| Compound | Symmetry | Case | Functional | Remark | Result |
|---|---|---|---|---|---|
| MoPd2Au2 (10-10) | No. 164 | thickness t = 7.2 Å | HSE12s | - | workfunction 4.83 eV |
| Zr3Ti2Sb3 | No. 193 | Nb at the Ti position (Nb_{Ti}), substituted fraction x = 1/8 | MACE-MPA-0 (machine-learned potential) | - | substitution energy 0.39 eV |
| KOsOCl4 | No. 12 | isolated sheet, 2 monolayers | rVV10 | doubtful | spin polarization P close to the Fermi level -41.03 %; maximum local spin moment 0.208 μB |
| LaNb2Al4 (100) | No. 139 | thickness t = 10.5 Å | HSE06 hybrid DFT | - | DOS within ~0.2 eV of EF 0.486 states/eV per atom |
| Ca2CdAsBi | No. 36 | - | DFT-LDA | - | mean atomic volume 26.7 A^3/atom |
| LaBiAl2O6 | No. 146 | Ti at the Bi position (Ti_{Bi}), substituted fraction x = 1/4 | TASK | - | total spin magnetic moment of the cell 0.999 μB; maximum local spin moment 0.967 μB |
| La2Pd2In | No. 127 | - | MVS | doubtful | DOS within ~0.2 eV of EF 0.543 states/eV per atom |
| RuAuZn2 | No. 123 | neutral Au on the Ru site (Au_{Ru}), 32-atom host supercell | HSE06 hybrid DFT | - | DOS within ~0.4 eV of EF 0.221 states/eV per atom |
| TaOsSb (110) | No. 216 | thickness t = 8.7 Å | HSE06 hybrid DFT | - | calculated lowest direct band-gap energy E_dir 0.593 eV |
| MgLaAu2Zn2 (11-20) | No. 164 | thickness t = 4.5 Å | PET-MAD-S 1.6 (machine-learned potential) | - | surface energy σ 1.05 J/m² |
| AgAuS2 | No. 12 | neutral native Ag interstitial (Ag_{i}), 36-atom host supercell | r2SCAN meta-GGA | - | calculated electronic gap between occupied and empty levels 0.000 eV |
| RuRh2Al3 | P4/mmm | Zn substituting for Al (8-fold site), 1 in 12 | GGA-PBEsol | - | DOS within ~0.4 eV of EF 0.356 states/eV per atom |